DFT results

Crystal & System & Theory & Remark & Result \\
\hline
reaction Ru(C2H5)Cp(CO)2* → Ru(C2H4)Cp(CO)2* + H* on Ru(0001) precovered with 1.9 (Cp) per nm² & surface cell area 1.59 nm² & harmonic transition-state theory on rev-vdW-DF2 & this method missed its lab check on clean surfaces' barriers; may be too fast, as any rise to the separated fragments isn't counted & log10 of the forward rate constant in s⁻¹ at 200 °C 4.8; log10 of the forward rate constant in s⁻¹ at 300 °C 6.2; log10 of the forward rate constant in s⁻¹ at 400 °C 7.3; log10 of the reactive sticking probability at 300 °C, assuming no blocking by the layer 0.0 \\
cleavage of hydrogen from surface-bound CH$_2$NHC, with CH$_2$NC and H both staying adsorbed, on CoSi$_2$(111) terminated by silicon & - & harmonic transition-state theory on optB88-vdW//rev-vdW-DF2 & the same calculation in rev-vdW-DF2 missed its lab check on barriers & log10 of the forward rate constant in s⁻¹ at 200 °C 0.5; log10 of the forward rate constant in s⁻¹ at 300 °C 2.7; log10 of the forward rate constant in s⁻¹ at 400 °C 4.3; log10 k$_b$ (s⁻¹ per site, unit coverages) at 300 °C 4.2 \\
reaction Ta((CH3)3CN)(N(CH3)2)3* → Ta((CH3)3CN)(N(CH3)2)2* + N(CH3)2* on Si-terminated TaSi2(10-12) & - & harmonic transition-state theory on RPBE//rev-vdW-DF2 & the reactant is unbound in this method, so this means little & log10 of the forward rate constant in s⁻¹ at 200 °C 5.1; log10 of the forward rate constant in s⁻¹ at 300 °C 6.5; log10 of the forward rate constant in s⁻¹ at 400 °C 7.4 \\
CH$_3$O* → CH$_3$* + O* on the N-terminated ε-TaN(10$\bar{1}$1) surface & - & harmonic transition-state theory on optB88-vdW//rev-vdW-DF2 & the same calculation in rev-vdW-DF2 missed its lab check on barriers & log10 of the forward rate constant in s⁻¹ at 200 °C 0.7; log10 of the forward rate constant in s⁻¹ at 300 °C 2.8; log10 of the forward rate constant in s⁻¹ at 400 °C 4.3; log10 k$_b$ (s⁻¹ per site, unit coverages) at 300 °C -11.5 \\
the reaction AlCl2* → AlCl* + Cl* on Mo(110) & - & harmonic transition-state theory on RPBE//rev-vdW-DF2 & - & log10 of the forward rate constant in s⁻¹ at 200 °C 11.9; log10 of the forward rate constant in s⁻¹ at 300 °C 12.0; log10 of the forward rate constant in s⁻¹ at 400 °C 12.1; log10 k$_b$ (s⁻¹ per site, unit coverages) at 300 °C 4.7 \\
the reaction RuHCl3* + H* → RuCl3* + H2* on Al-terminated RuAl(100) & - & harmonic transition-state theory on r2SCAN+rVV10//rev-vdW-DF2 & the same calculation in rev-vdW-DF2 missed its lab check on barriers; a stray imaginary mode, so a lower structure may lie near; a lower minimum lies just before the saddle; no saddle was found on the path & log10 of the forward rate coefficient in s⁻¹ per surface site at 200 °C, for unit coverages of the reactants 3.5; log10 of the forward rate coefficient in s⁻¹ per surface site at 300 °C, for unit coverages of the reactants 6.0; log10 of the forward rate coefficient in s⁻¹ per surface site at 400 °C, for unit coverages of the reactants 7.8 \\
reaction Ir(EtCp)(chd)* → Ir(chd)* + (EtCp)* on Ir(211) & chd: 1,3-cyclohexadiene & harmonic transition-state theory on RPBE//rev-vdW-DF2 & - & log10 of the forward rate constant in s⁻¹ at 200 °C 12.2; log10 of the forward rate constant in s⁻¹ at 300 °C 12.3; log10 of the forward rate constant in s⁻¹ at 400 °C 12.4; log10 k$_b$ (s⁻¹ per site, unit coverages) at 300 °C -1.4; log₁₀ of the surface reaction probability per collision from the gas phase at 300 °C 0.0 \\
cleavage of nitrogen from surface-bound CH$_3$C(CH$_2$)(CH$_3$)N, with CH$_3$C(CH$_2$)CH$_3$ and N both staying adsorbed, on Al$_3$Ta(110) terminated by aluminum & - & harmonic transition-state theory on optB88-vdW//rev-vdW-DF2 & the same calculation in rev-vdW-DF2 missed its lab check on barriers & log10 of the forward rate constant in s⁻¹ at 200 °C 6.6; log10 of the forward rate constant in s⁻¹ at 300 °C 7.8; log10 of the forward rate constant in s⁻¹ at 400 °C 8.7; log10 k$_b$ (s⁻¹ per site, unit coverages) at 300 °C 8.1 \\